Simulation summary

Task: estimate the LAK + Boltzmann transport with a constant mean free path result for Rh5Ga2As in Pbam (r2SCAN structure, axes c < a < b) (remark: not checked against measurements).
Answer: three-axis average of the transverse orbital MR at a field-mean free path product of 100 T nm 2.4 %, three-axis average of the transverse orbital MR at a field-mean free path product of 1000 T nm 56 %, relative resistivity change from orbital motion in a longitudinal magnetic field, averaged over three axes at Bℓ = 100 T nm 1.2 % and relative resistivity change from orbital motion in a longitudinal magnetic field, averaged over three axes at Bℓ = 1000 T nm 23 %

Task: estimate the transition-state theory on r2SCAN+rVV10 result for the reaction O-H* + HfCp2Me2 → O-Hf(C5H5)2Me* + CH4 (HfCp2Me2 = bis(cyclopentadienyl)dimethylhafnium) at a full inhibitor layer of acetylacetone (enol) (bound by Hacac + OH* → C5H7O2* + H2O; 3.3 per nm²) on amorphous HfO₂ with 6.7 OH per 100 Å² of surface (supercell area 1.19 nm², p_gas = 10 Pa) (remark: not checked against measurements; a spectator ligand has slipped on or left its metal; a surface atom is drawn up, over an unknown barrier; an unconfirmed saddle; one patch of a glass that a learned potential made; with estimated vibrations).
Answer: log10 of the site-normalized net reaction rate in s⁻¹ at 150 °C, with competing channels neglected -24.1, log10 of the site-normalized net reaction rate in s⁻¹ at 250 °C, with competing channels neglected -20.0 and log10 of the site-normalized net reaction rate in s⁻¹ at 350 °C, with competing channels neglected -17.2

Task: estimate the DFT (r2SCAN) result for lithium metatantalate (LiTaO₃) in R3c (structure type LiNbO₃, shear plane (112̄0), shear direction [11̄00], other σ_ij = 0) (remark: past the first instability in r2SCAN).
Answer: minimum acoustic wave modulus ρv_min² (17.5% shear strain) -2.7 GPa

Task: estimate the HSE06 on r2SCAN geometries result for an O atom (bonded to 4 In; 2.87 Å from the defect) at interstitial H (charge -1; as H on metal; nearest metals Zn at 1.6 Å, Zn at 1.7 Å, Zn at 2.9 Å, In at 2.9 Å and Ga at 3.0 Å) in amorphous In-Ga-Zn oxide (In:Ga:Zn = 5:1:3) (remark: such values missed their lab check; a learned potential made the glass; usually not the lowest form at this charge; the sign means little, as η is near 1).
Answer: nuclear quadrupole coupling constant C_Q of ¹⁷O -1.46 MHz

Task: estimate the rev-vdW-DF2 result for In on N's site in free-standing monolayer h-BN (remark: the conduction band edge is a weakly bound state; such values missed their lab check).
Answer: (+/0) defect level below the bottom of the conduction band 3.42 eV and (0/-) defect level below the bottom of the conduction band 0.35 eV

Task: estimate the RPBE on r2SCAN+rVV10 geometries result for Co single atom + V_Se(top) + V_Se(bottom), same column, in free-standing 1H-WSe₂ monolayer (remark: the same calculation in r2SCAN+rVV10 missed its lab check).
Answer: binding strength at the deepest site, measured from the isolated atom (positive if bound) 2.81 eV, saddle-point energy for passing through, measured from the free-atom limit -1.13 eV, energy change from an adatom on the pristine sheet to the most stable site -1.51 eV and energy change from an adatom on the pristine sheet to the transition state for crossing the sheet 0.17 eV

Task: estimate the r2SCAN on HSE06 geometries result for a Si atom occupying a Zn lattice site next to a Zn vacancy in zinc monoxide (ZnO) (charge +1, spin 1/2, about C1 symmetry, nucleus: O with 3 Zn at 2.00 to 2.01 Å, with the most spin).
Answer: C_Q(¹⁷O) -7.09 MHz and N↑ − N↓ in the atom's Voronoi cell 0.579 electrons

Task: estimate the HSE06 ΔSCF on r2SCAN+rVV10 geometries result for an F atom (in F4S, which has no bond to the surface; bonded to S; F-S 1.68 Å; one of 2 alike) of reacted SF6 (split into F4S (with no bond to the surface) and 2 × F (on Si)) on H/Si(100)-(2×1) (1 ML, one H per dimer atom) (adsorbate coverage of 0.85 per nm²) (remark: not checked against measurements; other products may be lower; less sure, as electrons probably drifted into a level that the hole pulls down).
Answer: F 1s CLS vs. S-bonded F in gas-phase SF₆ -4.43 eV

Task: estimate the transition-state theory on r2SCAN+rVV10 result for the reaction O-H* + Hf(NMe2)4 → O-Hf(NMe2)3* + HNMe2 (Hf(NMe2)4 = tetrakis(dimethylamido)hafnium) at a full inhibitor layer of acetylacetone (enol) (bound by Hacac + OH* → C5H7O2* + H2O; 3.0 per nm²), less one molecule per cell, on monoclinic ZrO₂(1̄11), hydroxylated (4.5 bridging OH per nm²) (supercell area 1.33 nm², p_gas = 10 Pa) (remark: not checked against measurements; from a constrained structure, not a true saddle; the reference layer relaxed to a lower form; with estimated vibrations).
Answer: log10 of the prefactor of the reaction from the adsorbed state in s⁻¹ at 250 °C 7.1

Q: What does DFT (r2SCAN) give for a B atom occupying a Ga lattice site next to a F atom occupying a N lattice site in gallium mononitride (GaN) (charge +2, atom: F with 3 Ga at 2.08 to 2.13 Å, part of the defect)?
A: The ground-state Bader charge of F is -0.81 e.

Task: estimate the hybrid DFT (HSE06) result for beta-NbPd₃ in Pmmn (r2SCAN-relaxed structure, c < a < b).
Answer: Sharvin conductance per unit area through the (001) plane 0.253 ×10¹⁵ S/m², Sharvin conductance per unit area through the (100) plane 0.568 ×10¹⁵ S/m², Sharvin conductance per unit area through the (010) plane 0.194 ×10¹⁵ S/m², Sharvin conductance per unit area through the (110) plane 0.529 ×10¹⁵ S/m², Sharvin conductance per unit area through the (101) plane 0.423 ×10¹⁵ S/m² and Sharvin conductance per unit area through the (011) plane 0.253 ×10¹⁵ S/m²

Q: What does RPBE//rev-vdW-DF2 give for the reaction Ru(cymene)(chd)* → Ru(cyclo[CH2CHCHCHCHCH])(cymene)* + H* on Ru(0001) precovered with 10.1 H per nm² (1.59 nm² cell, chd: 1,3-cyclohexadiene, cymene: p-cymene) (remark: the search may have missed a lower arrangement of the layer; any barrier to entering the layer is left out)?
A: The energy of the activated complex relative to the reactant in the gas phase is 1.51 eV.